DFT results

formula, space group, functional, elastic stiffness coefficient c44 [GPa], VRH Poisson's ratio, longitudinal sound speed in the polycrystalline material [km/s], transverse elastic wave velocity in the polycrystal [km/s], θD from elastic constants [K]
CoLa2Ni4Si3, P-4m2, SevenNet-l3i5 (machine-learned potential), 45.31, 0.356, 4.894, 2.313, 308.0